An interstitial O atom in Zr2HfN4 in Cmcm, #63 was studied in r²SCAN, where its volume occupied by a single inserted O atom equals 24.1 Å³ and its change in total magnetization of the cell upon insertion of one O atom equals 0.00 μB. Within r2SCAN (on a learned potential's structures, which DFT didn't relax again where its forces were small, with any size correction from that potential's own relaxations), Ca3Y2Si3O12 in Pnma (ion: Cu, by: interstitial, directions: 1) is found to have a diffusion barrier of interstitial copper along the most favourable path of 1.53 eV.